Calculated properties

| Compound | Space group | System | Functional | Remark | Result |
|---|---|---|---|---|---|
| Si(100)-(2×1), with one OH and one H on each dimer, and every OH on the same side of the row | - | C atom (in C4H8O; bonded to 2 H and 2 C; one of 2 alike) of reacted butanal (inserted into a surface Si-Si bond), coverage 0.85 per nm² | r²SCAN on r²SCAN+rVV10 geometries | other products may be lower | Bader charge of C (ground state) 0.05 e; Bader charge of C (with the core hole, counting its charge) -1.08 e; adsorbate's gain of Bader electrons with the core hole (which overstates the charge transfer) 0.16; range of the initial-state C 1s shifts over the like atoms (highest less lowest) 0.16 eV |
| hydroxyl-covered monoclinic HfO$_{2}$($\bar{1}$11) with OH densities of 2.3 nm⁻² (terminal) and 2.3 nm⁻² (bridging) | - | C atom (bonded to O, and to Hf of the surface) of intact adsorbed CO, coverage 0.76 per nm² | r²SCAN on r²SCAN+rVV10 geometries | - | Bader charge of C (ground state) 1.13 e |
| α-cristobalite SiO$_{2}$(101) surface with 4.9 single silanol groups per nm² | - | C atom (in C4H13HfN2O; bonded to 3 H and N; C-N 1.47 Å; one of 3 alike) of the adsorbed product of the step O-Hf(C5H5)(NMe2)2* + H2O → O-Hf(NMe2)2(OH)* + CpH (earlier: HfCp(NMe2)3 binds at O-H and loses NMe2 as HNMe2), coverage 0.61 per nm² | r²SCAN on r²SCAN+rVV10 geometries | the product may have lower forms | Bader charge of C (ground state) 0.33 e; Bader charge of C (with the core hole, counting its charge) -0.77 e; adsorbate's gain of Bader electrons with the core hole (which overstates the charge transfer) 0.10; range of the initial-state C 1s shifts over the like atoms (highest less lowest) 0.11 eV |
| Ru(0001) (clean surface) | - | C atom (bonded to 2 H, O and C) of intact adsorbed SiMe3(OEt), coverage 0.99 per nm² | r²SCAN on r²SCAN+rVV10 geometries | at best metastable, as a reacted form is lower | Bader charge of C (ground state) 0.42 e; Bader charge of C (with the core hole, counting its charge) -0.61 e; adsorbate's gain of Bader electrons with the core hole (which overstates the charge transfer) 0.43 |
| clean NiAl(110) slab | - | C atom (bonded to 2 H, C and Al; one of 2 alike) of intact adsorbed AlEt3, coverage 1.08 per nm² | r²SCAN on r²SCAN+rVV10 geometries | - | Bader charge of C (ground state) -0.65 e; Bader charge of C (with the core hole, counting its charge) -1.30 e; adsorbate's gain of Bader electrons with the core hole (which overstates the charge transfer) 0.52 |
| amorphous Al$_{2}$O$_{3}$ surface at a coverage of 7.2 OH per nm² | - | C atom (in a molecule with no bond to the surface; bonded to 3 F and C) of intact adsorbed CF3COOH, coverage 0.90 per nm² | r²SCAN on r²SCAN+rVV10 geometries | one small patch, and a learned potential made the glass; the surface is metastable, as it has a lower form; at best metastable, as a reacted form is lower | Bader charge of C (ground state) 1.85 e; Bader charge of C (with the core hole, counting its charge) 0.93 e; adsorbate's gain of Bader electrons with the core hole (which overstates the charge transfer) 0.09 |
| bare RuAl(110) | - | C atom (in C14H17Ru; bonded to H and 2 C, and to 2 Ru of the surface) of reacted Ru(EtCp)2 (split into C14H17Ru (on Al and Ru) and H (on Ru)), coverage 1.00 per nm² | r²SCAN on r²SCAN+rVV10 geometries | other products may be lower | Bader charge of C (ground state) -0.33 e; Bader charge of C (with the core hole, counting its charge) -1.09 e; adsorbate's gain of Bader electrons with the core hole (which overstates the charge transfer) 0.90 |
| O-terminated TiN(111) (1 ML of O on the sites of the next N layer, with H on one third of the O atoms) | - | C atom (in C6H20N3Sn, which has no bond to the surface; bonded to 3 H and N; one of 6 alike) of reacted Sn(NMe2)4 (split into C6H20N3Sn (with H2 from the slab, with no bond to the surface) and C2H7N (with H from the slab, with no bond to the surface)), coverage 1.08 per nm² | r²SCAN on r²SCAN+rVV10 geometries | an idealized termination; other products may be lower; the hole is probably overscreened in this small cell | Bader charge of C (with the core hole, counting its charge) -0.81 e; adsorbate's gain of Bader electrons with the core hole (which overstates the charge transfer) 0.31 |
| Mo(110) (clean surface) | - | C atom (in C3H7Si; bonded to 2 H and 2 C) of reacted Si(nPr)Cl3 (split into C3H7Si (on Mo) and 3 × Cl (on Mo)), coverage 0.89 per nm² | r²SCAN on r²SCAN+rVV10 geometries | other products may be lower; a charge-transfer final state, so the main line may lie higher | Bader charge of C (with the core hole, counting its charge) -1.03 e; adsorbate's gain of Bader electrons with the core hole (which overstates the charge transfer) 0.71 |
| 0.25 ML O(fcc)/Ir(111)-(2×2) | - | C atom (bonded to 3 H and C; 2.7 Å above the adsorbate-free surface's top heavy atom) of intact adsorbed Ru(EtCp)2, coverage 0.98 per nm² | r²SCAN on r²SCAN+rVV10 geometries | partly dissociated, with a bond stretched by over 18% | Bader charge of C (ground state) -0.02 e |
| β-Si$_{3}$N$_{4}$(0001) (6.0 NH$_{2}$/nm², 6.0 NH/nm²) | - | C atom (bonded to H, 2 C and Mg; one of 7 alike) of intact adsorbed MgCp2, coverage 0.67 per nm² | r²SCAN on r²SCAN+rVV10 geometries | partly dissociated, with a bond stretched by over 18% | Bader charge of C (ground state) -0.11 e; Bader charge of C (with the core hole, counting its charge) -1.26 e; adsorbate's gain of Bader electrons with the core hole (which overstates the charge transfer) 0.08; range of the initial-state C 1s shifts over the like atoms (highest less lowest) 0.34 eV |
| monoclinic Ga$_{2}$O$_{3}$ | - | Ge–C complex (Ge$_\text{Ga}$–C$_\text{O}$), charge -1, on the O site with 4 Ga at 1.87 to 2.07 Å and the Ga site with 4 O at 1.84 to 1.87 Å, atom: C with 1 Ge at 1.82 Å and 3 Ga at 1.95 to 1.98 Å, part of the defect | r2SCAN meta-GGA | - | Bader charge of C (ground state) -1.53 e |
| CoSi$_{2}$(111) without adsorbates, its outer trilayer consisting of one Co plane between two Si planes | - | C atom (in C2H5; bonded to 3 H and C) of reacted ZnEt2 (split into C2H5Zn (on Co and Si) and C2H5 (on Si)), coverage 0.91 per nm² | r²SCAN on r²SCAN+rVV10 geometries | other products may be lower | Bader charge of C (ground state) 0.02 e; Bader charge of C (with the core hole, counting its charge) -1.13 e; adsorbate's gain of Bader electrons with the core hole (which overstates the charge transfer) 0.43 |
| bare Rh(111) | - | C atom (bonded to 2 H and 2 C; one of 2 alike) of intact adsorbed Ru(EtCp)2, coverage 1.01 per nm² | r²SCAN on r²SCAN+rVV10 geometries | partly dissociated, with a bond stretched by over 18% | Bader charge of C (ground state) 0.04 e; Bader charge of C (with the core hole, counting its charge) -1.06 e; adsorbate's gain of Bader electrons with the core hole (which overstates the charge transfer) 0.73; range of the initial-state C 1s shifts over the like atoms (highest less lowest) 0.17 eV |
| H:Si$_{0.5}$Ge$_{0.5}$(100)-(2×1) with both atoms of every dimer singly H-terminated | - | C atom (in C2H5O; bonded to 2 H, O and C) of reacted MeCHO (turned into C2H5O (with H from the slab, on Si)), coverage 0.82 per nm² | r²SCAN on r²SCAN+rVV10 geometries | one random arrangement of the alloy; other products may be lower | Bader charge of C (ground state) 0.49 e; Bader charge of C (with the core hole, counting its charge) -0.56 e; adsorbate's gain of Bader electrons with the core hole (which overstates the charge transfer) 0.17 |
| 4H-SiC | No. 186 | H–Ge complex (H$_\text{i}$–Ge$_\text{Si}$), 4H polytype, charge +1, on the Si site with 4 C at 1.89 to 1.90 Å | r2SCAN meta-GGA | - | Bader charge of C (mean over 2 atoms 3.4 Å from the defect's centre) -2.77 e; Bader charge of Si (mean over 2 atoms 3.9 Å from the defect's centre) 2.77 e; Bader charge of Si (one atom 4.0 Å from the defect's centre) 2.76 e; Bader charge of Si (one atom 4.4 Å from the defect's centre) 2.77 e |
| gaseous pentaethoxoniobium (Nb(OEt)5) | - | C atom (bonded to 2 H, O and C; one of 5 alike), isolated molecule | r²SCAN on r²SCAN+rVV10 geometries | - | Bader charge of C (ground state) 0.55 e; Bader charge of C (with the core hole, counting its charge) -0.55 e; range of the initial-state C 1s shifts over the like atoms (highest less lowest) 0.09 eV |
| W(110) (clean surface) | - | C atom (bonded to 2 H, O and C) of intact adsorbed EtOH, coverage 0.88 per nm² | r²SCAN on r²SCAN+rVV10 geometries | - | Bader charge of C (ground state) 0.47 e; Bader charge of C (with the core hole, counting its charge) -0.64 e; adsorbate's gain of Bader electrons with the core hole (which overstates the charge transfer) 0.44 |
| gaseous (2,4-dimethylpentadienyl)(ethylcyclopentadienyl)ruthenium (Ru(EtCp)(dmpd)) | - | C atom (bonded to H, 2 C and Ru; C-C 1.43 Å, C-Ru 2.19 Å; one of 2 alike), isolated molecule | r²SCAN on r²SCAN+rVV10 geometries | - | Bader charge of C (ground state) -0.06 e; Bader charge of C (with the core hole, counting its charge) -1.22 e; range of the initial-state C 1s shifts over the like atoms (highest less lowest) 0.09 eV |
| pristine NiSi(010) in the Pnma setting with b as the smallest lattice parameter | - | C atom (bonded to H and 2 C, and to Ni of the surface; one of 2 alike) of intact adsorbed aniline, coverage 0.89 per nm² | r²SCAN on r²SCAN+rVV10 geometries | the thin slab distorts; the surface is metastable, as it has a lower form | Bader charge of C (ground state) -0.08 e; Bader charge of C (with the core hole, counting its charge) -1.20 e; adsorbate's gain of Bader electrons with the core hole (which overstates the charge transfer) 0.78 |
| hydroxylated wurtzite ZnO(0001) surface with 5.6 OH per nm² in bridge sites | - | C atom (in CH3; bonded to 3 H, and to Zn of the surface) of reacted InMe3 (split into C2H6In (on O) and CH3 (on Zn)), coverage 0.92 per nm² | r²SCAN on r²SCAN+rVV10 geometries | the slab has an unscreened polarization field; other products may be lower | Bader charge of C (ground state) -0.35 e; Bader charge of C (with the core hole, counting its charge) -1.17 e; adsorbate's gain of Bader electrons with the core hole (which overstates the charge transfer) 0.37 |